Simulation summary

compound  symmetry  system  method  N↑ − N↓ summed over all Hf atoms [electrons]  N↑ − N↓ summed over all O atoms [electrons]  N↑ − N↓ summed over all Sc atoms [electrons]  N↑ − N↓ summed over all Zr atoms [electrons]
monoclinic HfO2  P21/c  Sc on Hf's site next to Zr on Hf's site, charge 0, spin 1/2, about C1 symmetry  DD-PBE0 on HSE06 geometries  -0.03  1.04  -0.01  0.00